Calculated properties

| Formula | Case | Functional | Remark | e²qQ/h for ¹⁷O [MHz] | Integrated spin magnetization in the atom's Voronoi volume [electrons] |
|---|---|---|---|---|---|
| baddeleyite-type hafnia | oxygen divacancy (V_O–V_O), charge -3, spin 1/2, on the O site with 4 Hf at a mean 2.20 Å and the O site with 4 Hf at a mean 2.20 Å, about Ci symmetry, nucleus: O with 4 Hf at 2.12 to 2.28 Å, 2.28 Å from the atom with the most spin, mean of 2 alike | r²SCAN on HSE06 geometries | - | 0.55 | 0.028 |
| low quartz (silicon dioxide) | Ag incorporated on the Si sublattice (Ag_Si), charge 0, spin 1/2, about C2 symmetry, nucleus: O with 1 Si at 1.61 Å and 1 Ag at 1.89 Å, 2.83 Å from the atom with the most spin, mean of 2 alike | r²SCAN on HSE06 geometries | HSE06, which gave the structure, may spread the hole too far | -7.76 | -0.023 |